First-principles data

Compound & Case & Method & Remark & Result \\
\hline
substitutional Al on the Si site at the type-B NiSi₂/Si(111) interface & at a coverage of 1.95 × 10¹⁴ atoms cm⁻² & r2SCAN & the Fermi level reaches a band edge; an idealized interface; this method failed its lab check & n-type SBH 0.74 eV; SBH for holes 0.04 eV \\
Sc₃In/Si (111) & - & r2SCAN with HSE06 band edges & this method failed its lab check & n-type Schottky barrier 0.25 eV; p-type Schottky barrier 0.87 eV \\
Fd-3m LaRh2(100) on P42/nmc Zn3P2(001) & - & r2SCAN+rVV10 with HSE06 band edges & this method failed a lab check: a barrier's change between two metals on one substrate & n-type Schottky barrier 0.65 eV; p-type Schottky barrier 0.52 eV \\
Pm-3m ThTe(100) on I4/mcm RbN3(001) & - & r2SCAN+rVV10 with HSE06 band edges & this method failed a lab check: a barrier's change between two metals on one substrate & n-type Schottky barrier 1.75 eV; p-type Schottky barrier 3.81 eV \\